Simulation summary

When the (101) facet of W-Pt-Cu compound WPt3Cu2 (#123) (slab thickness = 5.4 Å) is calculated with r2SCAN meta-GGA, the workfunction is 5.25 eV.